- aluminum orthotantalate (AlTaO4) (I4_1md): MN12-SX theoretical Eg (direct) 4.523 eV
- BF2 (P21/c), at 1 GPa: optB86b-vdW theoretical Eg (direct) 4.928 eV
- CaAl2Se4 (I-4): WC theoretical Eg (direct) 2.926 eV
- BaCu2O2 (I4_1/amd), at 3 gigapascals: HSE06 theoretical Eg (direct) 2.720 eV
- Ca2HgO3 (R-3m): HSE06 theoretical Eg (direct) 4.015 eV, hole effective mass mh* harmonically averaged over directions 1.125 m0
- Sr2CaPbTe4 (P2/m), uniaxial strain ε = +1% along [001]: HSE06 theoretical Eg (direct) 2.815 eV, strain energy per atom 0.526 meV per atom, axial stress under uniaxial loading (tensile positive) 0.476 GPa
- LuSb2O4Cl (P4/mmm): LC-ωPBE theoretical Eg (direct) 6.985 eV
- SnSTe (I2_12_12_1), uniaxial strain ε = -2% along [100]: HSE06 theoretical Eg (direct) 1.830 eV, strain energy per atom 0.767 meV per atom, axial stress under uniaxial loading (tensile positive) -0.335 GPa